A C-for-N substitution in wurtzite aluminium nitride (P6_3mc) (q = 0, S = 1/2, approximate Cs symmetry) was studied in HSE06, where its net spin on all the Al atoms equals 0.14 electrons, its net spin on all the C atoms equals 0.62 electrons and its net spin on all the N atoms equals 0.24 electrons.
Within r2SCAN on HSE06 geometries, Si on Al's site in alpha-Al2O3 (R-3c) (charge 0, spin 1/2, about C3 symmetry) (remark: this charge is never the stable one) is found to have a net spin on all the Al atoms of 0.04 electrons, a net spin on all the O atoms of 0.45 electrons and a net spin on all the Si atoms of 0.52 electrons.
An Al-for-Si substitution adjacent to a N-for-O substitution in α-quartz silicon dioxide (P3_221) (0 charge state, S = 1, near-C1 symmetry) was studied in r2SCAN on HSE06 geometries, where its net spin on all the Al atoms equals -0.01 electrons, its net spin on all the N atoms equals 1.76 electrons, its net spin on all the O atoms equals 0.24 electrons and its net spin on all the Si atoms equals 0.01 electrons.
Within r2SCAN on HSE06 geometries, Al on Ti's site in tetragonal SrTiO3 (I4/mcm) (charge 0, spin 1/2, about C1 symmetry) (remark: this charge is never the stable one; some of the distortion may be the host's own) is found to have a net spin on all the Al atoms of -0.01 electrons, a net spin on all the O atoms of 1.08 electrons, a net spin on all the Sr atoms of -0.01 electrons and a net spin on all the Ti atoms of -0.06 electrons.
An Al-for-Zr substitution adjacent to a vacancy on the O sublattice in ordered Hf0.5Zr0.5O2 (Pc) (polar orthorhombic, layer-by-layer Hf/Zr ordering on (001), defect charge +2, total spin 1/2, O site (nearest neighbors: 2 Hf + 2 Zr, avg. 2.19 Å), defect point group ≈ C1) was studied in PBEsol on HSE06 geometries, where its net spin on all the Al atoms equals -0.01 electrons, its net spin on all the Hf atoms equals -0.01 electrons, its net spin on all the O atoms equals 1.02 electrons and its net spin on all the Zr atoms equals 0.00 electrons.
Within HSE06, an Al-for-Si substitution adjacent to O in an interstitial position in 4H-carborundum (4H polytype, quasi-cubic silicon site, 0 charge state, spin-1/2, approximately Cs symmetry) is found to have a net spin on all the Al atoms of 0.01 electrons, a net spin on all the C atoms of 0.84 electrons, a net spin on all the O atoms of 0.08 electrons and a net spin on all the Si atoms of 0.06 electrons.
Within HSE06, a substitutional Al impurity adjacent to a substitutional Al impurity in c-elemental silicon (defect charge -1, electron spin 1/2, symmetry close to trigonal D3d) is found to have a net spin on all the Al atoms of 0.56 electrons and a net spin on all the Si atoms of 0.44 electrons.
Within r2SCAN on HSE06 geometries, Al on Ti's site next to a vacancy of O in rutile TiO2 (P42/mnm) (charge 0, spin 1/2, about C1 symmetry) is found to have a net spin on all the Al atoms of 0.00 electrons, a net spin on all the O atoms of 0.02 electrons and a net spin on all the Ti atoms of 0.97 electrons.
An Al-for-Zn substitution adjacent to a N-for-O substitution in indium gallium zinc oxide (InGaZnO4) (P2/m) (Ga/Zn row ordering, +1 charge state, spin-1/2, at the oxygen site with 2 Ga and 2 Zn neighbors at 2.03 Å on average, near-Cs symmetry) was studied in DD-PBE0 on HSE06 geometries, where its net spin on all the Al atoms equals -0.01 electrons, its net spin on all the Ga atoms equals -0.01 electrons, its net spin on all the In atoms equals 0.00 electrons, its net spin on all the N atoms equals 0.84 electrons, its net spin on all the O atoms equals 0.16 electrons and its net spin on all the Zn atoms equals 0.02 electrons.